Crystal	Space group	Theory	Energy of formation [eV per atom]
Mg2Hf3N	R3m	r2SCAN meta-GGA	-0.6